DFT (LDA) gives wurtzite GaN co-doped with Mg (8.33% of cation sites) and Si (8.33% of cation sites) (σ = 0, single SQS configuration, Ga40Mg4Si4N48) (remark: not checked against measurements) an electromechanical coupling coefficient k_t² of 1.9 %.
HSE06 on r2SCAN+rVV10 geometries predicts that Sc:ZrO2 in the antipolar Pbca phase, 6.25 cation% Sc, with compensating V_O on 1.56% of O sites (epitaxial constraint: polar phase (001), biaxial strain -3%, orientation of lowest energy for this phase, 1 SQS, Zr30Sc2O63) (remark: not checked against measurements) has a total energy relative to the ferroelectric orthorhombic (Pca2_1) film of -71.5 meV per formula unit.
DFT (r2SCAN) predicts that a Ga atom (with a share of the trapped electrons; neighbours O at 1.87, 1.87 and 1.98 Å; nearest metal In at 2.60 Å; 1.51 Å from the defect) at an O vacancy holding one H (charge -1; as H on metal; the missing O was bonded to 2 In and 1 Ga; nearest metals Ga at 1.5 Å, In at 1.8 Å, In at 2.3 Å, Zn at 3.1 Å and Zn at 3.2 Å) in InGaZnO4 quenched into the amorphous state at 3 K ps⁻¹ (remark: such values missed their lab check; a learned potential made the glass; it may ionize in a larger cell; metals trap two of the electrons, and in HSE06 such forms are almost never as stable as charge +1; the sign means little, as η is near 1) has a ⁷¹Ga C_Q of -21.2 MHz and an EFG tensor asymmetry of 0.93.
rev-vdW-DF2 predicts that a single In-for-Ti substitution 4.0 Å under the terminating Al plane of Al3Ti(110) has a perpendicular height of indium measured from the outermost atoms of the clean surface of -3.58 Å, an off-center displacement of In of 0.44 Å, an In–Al NN distance of 2.81 Å, an atoms-in-molecules (AIM) charge of indium of -0.64 e and a largest shift in a host atom's position of 0.53 Å.
ωB97M-V without VV10//ωB97X-D3(BJ) predicts that gaseous TaBr5 (name: tantalum pentabromide) (remark: not checked against measurements) has an isotropic static electronic polarizability of 23.2 Å3.
DFT (LDA) predicts that Al0.83Sc0.17N with 16.7% cation-site La doping in the layered-hexagonal (h-BN-type) phase, layers held planar (σ = 0, single SQS configuration, Al32Sc8La8N48) (remark: not checked against measurements) has a cell length a of 3.505 Å and a unit-cell edge c of 4.435 Å.
DFT (PBEsol) predicts that wurtzite GaN with Ca on 12.5% of the cation sites and Zr on 12.5% of the cation sites (stress-free, one quasi-random Ga36Ca6Zr6N48 cell, uniform polarization reversal through the layered hexagonal structure) (remark: not checked against measurements) has an energy barrier for polarization reversal of 254.7 meV per formula unit, a ΔE between final and initial polarization states, E_final − E_initial, with dopants kept on their original sites of -2.2 meV per formula unit and a half of the polarisation reversal 2P_s along the c-axis of 117.7 μC/cm².
HSE06 (relaxed in HSE06) gives oxygen vacancy in amorphous In–Ga–O (In:Ga = 3:1) (sample #7, 180 atoms) (remark: a learned potential made the glass; not checked against measurements; the RPA puts such levels lower in energy) an Ec − E(+2/0), lowest-energy site for each charge state of -0.57 eV.
ωB97M-V/C-PCM//B3LYP-D4 predicts that the aqueous cleavage of the Si-O bond of Si(OH)F2-OSiH3 (a cluster model of SiO2) by acetic acid (3 further explicit waters, etchant at 1 mol/L, associative path) (remark: this method missed its lab check) has a ΔG of the reactant complex vs. separated reactants (25 °C) of 19.2 kJ/mol, a Gibbs energy of the addition intermediate at 25 °C measured from the isolated reactants of 50.5 kJ/mol, a G(TS2) − ΣG(isolated reactants) for Si–O bond breaking with 2 H transfers at 25 °C of 75.9 kJ/mol and a Gibbs energy ΔG of the post-reactive complex relative to the reactants at infinite separation (25 °C) of 68.2 kJ/mol.
transition-state theory on r2SCAN+rVV10 gives the reaction C4H9S* + H2 → BuSH + H* at a full inhibitor layer of butanethiol (bound by BuSH + OH* → C4H9S* + H2O; 2.7 per nm²) on amorphous TiO2 with 4.1 OH per nm² (1.46 nm² cell, gas at 10 Pa) (remark: this method missed its lab check on layers' densities and losses; one patch of a glass that a learned potential made) an Arrhenius activation energy of the reaction from the adsorbed state at 250 °C of 0.89 eV, a log10 of the attempt frequency for reaction from the adsorbed state in s⁻¹ at 250 °C of 10.0, a common logarithm of the forward reaction rate coefficient (per second, from the adsorbed state) at 250 °C of 1.4, a decadic logarithm of the reverse reaction rate constant, k in s⁻¹, at 250 °C of 11.7, an Ea for desorption of the gaseous product (Arrhenius, 250 °C) of 0.93 eV and a log10(ν_des / s⁻¹) of the gaseous product at 250 °C of 17.7.
rev-vdW-DF2 gives solid Hf2(C6H18N4Si)2(NMe2)4 (C6H18N4Si has SMILES CN(C)[Si]([N-2])(N(C)C)N(C)C) (P21/c molecular crystal with 2 formula units in the primitive unit cell) a mass density of 1.778 g/cm3, a unique-axis lattice constant of 13.812 Å and a Γ-point frequency of the lowest optical branch of 25 1/cm.
r2SCAN+rVV10 predicts that the initially bare (010) surface of α-MoO3 after O → 2 F exchange at 7.0 O sites per nm² (1.29 nm² surface cell) (remark: a rebuilt layer, which a real surface needn't reach; the slab may be too thin) has a valence band maximum of the slab's upper half relative to vacuum of -8.19 eV and a vacuum-referenced CBM projected on the upper half of the slab of -5.79 eV.